formula & system & theory & remark & F dissociation energy to interstitial F 6.3 Å into a-InGaZnO4, E_F at the VBM of a-InGaZnO4 [eV] & binding energy (positive if bound) relative to interstitial F 6.3 Å into the amorphous InGaZnO4, Fermi level at mid-gap of amorphous InGaZnO4 [eV] \\
\hline
oxygen vacancy with incorporated fluorine near the interface between amorphous Al2O3 and the amorphous InGaZnO4 beneath it & 2.5 angstroms inside the InGaZnO4 (amorphous) from interface 2 & r²SCAN & one site in one model; a nearby site is lower; a lower state of another sort isn't counted; a lower structure may be missing; not checked against measurements & 0.91 & 1.69 \\